formula	case	method	Wiberg bond order (WBO) of the molybdenum–oxygen bond to the leaving group	IAO net charge q(Mo) of the central atom [e]	IAO partial charge of the leaving oxygen atom [e]
the second transition state in the aqueous cleavage of the Mo-O bond of MoO2(OH)-OMoO2OH (a cluster model of MoO3) by HF	6 further explicit waters, etchant at 1 mol/L, a path on which the metal first binds the new group; at this point: H transfer	ωB97M-V/SMD//B3LYP-D4	0.15	1.92	-0.79